DFT results

crystal	case	method	remark	solute-induced increase in specific grain boundary resistance [fΩ m²]	areal resistance [fΩ m²]	average electron reflection coefficient [%]	Landauer conductance per unit cross-sectional area [×10¹⁵ S/m²]
Mo impurity at the fcc Ir Σ9 (221)[1-10] symmetric tilt GB	on Ir sites, solute coverage 2.25 atoms/nm²	LAK + Landauer transport	the same calculation in r2SCAN missed its lab check on pure metals' clean boundaries; may not be converged	0.119	0.794	60.5	0.7619